First-principles data

1. HgPbO3 in R-3, neutral Hg vacancy, supercell of 40 atoms: r²SCAN net spin moment of the cell 2.074 μB, largest spin moment on one atom 0.173 μB
2. Cu2FeSiS4 in Pmn2_1, B at the Si position, 1 out of 4: WC (remark: doubtful: the moment doesn't fit the electron count, so bands are partly filled on this k-mesh) net spin moment of the cell 16.88 μB, largest spin moment on one atom 3.137 μB
3. Rb2PdI6 in I4/m, neutral I vacancy (5-fold site), 36-atom cell: r²SCAN net spin moment of the cell 1 μB, largest spin moment on one atom 0.362 μB
4. SiS2 (silicon disulfide) in P2_1/c, In at the Si position, 1 out of 12: r2SCAN+D3(BJ) net spin moment of the cell 1 μB, largest spin moment on one atom 0.159 μB
5. La2FePdO6 in R-3, neutral antisite Fe on the La sublattice, supercell of 30 atoms: HSE12s (remark: not the ground state) net spin moment of the cell 17 μB, largest spin moment on one atom 4.294 μB
6. Y6MoO12 in R-3, Ti at the Y position, 1 out of 12: r²SCAN net spin moment of the cell 1 μB
7. Ca3V2O8 (calcium orthovanadate) in C2/m, Au at the vanadium position, 1 out of 8: optPBE-vdW net spin moment of the cell 2.003 μB, largest spin moment on one atom 0.433 μB
8. Pt2Pd in I4/mmm, Ni substituting for Pt, 1 in 18: optB88-vdW (remark: doubtful) net spin moment of the cell 1.734 μB
9. wolframite-type MgMoO4 in P2/c, Sb substituting for Mo, 1 in 4: r²SCAN net spin moment of the cell 1 μB, largest spin moment on one atom 0.293 μB
10. Cu4MnTe4 in I-42m, Fe substituting for Mn, 1 in 4: HSE06 net spin moment of the cell 13.95 μB, largest spin moment on one atom 4.318 μB
11. Ga7AlSe7S in P3m1, neutral Ga-on-Se antisite (site 6 of 7), 48-atom cell: LDA (remark: doubtful) net spin moment of the cell 0.028 μB, largest spin moment on one atom 0.003 μB
12. Ca2SiS4 in Ama2, neutral Si-on-S antisite (5-fold site), 28-atom cell: AM05 net spin moment of the cell 2 μB, largest spin moment on one atom 1.079 μB
13. In3Ga2N5 in Imm2, neutral In vacancy (site 2 of 2), supercell of 30 atoms: r²SCAN net spin moment of the cell 3 μB, largest spin moment on one atom 0.708 μB
14. ZnS (zinc sulfide) in Cm, Co at the Zn position (site 2 of 5), 1 out of 15: r²SCAN net spin moment of the cell 3 μB, largest spin moment on one atom 2.426 μB
15. Na2CdSnCl6 in R3, Se substituting for Cl (site 1 of 2), 1 in 24: LDA net spin moment of the cell 1 μB, largest spin moment on one atom 0.315 μB
16. ScSnF5 in C2/c, neutral Sc interstitial, 28-atom cell: PBEsol net spin moment of the cell 1 μB, largest spin moment on one atom 0.165 μB